Computed values

CuAuF4 (space group C2/m) | r²SCAN+rVV10 (remark: doubtful: the cell and its end members may not have kept one structure) | alloy formation enthalpy from the Cmce parent compounds AuF2 and CuF2: 0.302 meV/atom